Task: estimate the HSE06 (relaxed in HSE06) result for amorphous indium gallium oxide (In:Ga = 1:1 in atomic ratio) with interstitial hydrogen (180-atom sample no. 6, Fermi level at the conduction band minimum, against ½H2) (remark: a learned potential made the glass; not checked against measurements; includes a lasting rearrangement of the glass).
Answer: formation energy at the most stable site (charge -1, as a hydroxyl beside two trapped electrons) 0.36 eV

Q: What does r2SCAN+rVV10 give for a single Ta adatom on bare TaC(100)?
A: The distance to the nearest C atom (at the easiest hop's saddle) is 1.97 Å, the height above the clean surface's outermost atom (at the easiest hop's saddle) is 1.80 Å, the Bader charge (at the easiest hop's saddle) is 0.50 e and the magnitude of its Hirshfeld spin moment (at the easiest hop's saddle) is 0.00 μB.

Task: estimate the r2SCAN+rVV10 result for MoO2Cl2 adsorbed on a full inhibitor layer of butanethiol (bound by BuSH → C4H9* + S* + ½ H2; 2.7 per nm²) on bare W(110) (1.48 nm² cell) (remark: the adsorbed precursor is ionized, so this holds only at about one per cell).
Answer: shortest distance from the molecule's Mo to an inhibitor's H 3.09 Å, height of the precursor's Mo above the undisturbed layer's top heavy atom 0.4 Å and net Bader charge of the adsorbed molecule -0.54 e

Q: What does transition-state theory on optB88-vdW//r2SCAN+rVV10 give for MoOCl4 adsorbed on a full inhibitor layer of bis(dimethylamino)dimethylsilane (bound by SiMe2(NMe2)2 → SiC6H17N2* + ½ H2; 2.0 per nm²) on clean molybdenum (110) surface (1.54 nm² cell) (remark: not checked against measurements; the adsorbed precursor is ionized, so this holds only at about one per cell; with estimated vibrations)?
A: The Arrhenius activation energy of molecular desorption (400 °C) is 2.65 eV, the log10 of the rate constant of molecular desorption in s⁻¹ (250 °C) is -9.0, the log10 of the rate constant of molecular desorption in s⁻¹ (400 °C) is -3.3 and the log10 of the rate constant of molecular desorption in s⁻¹ (550 °C) is 0.3.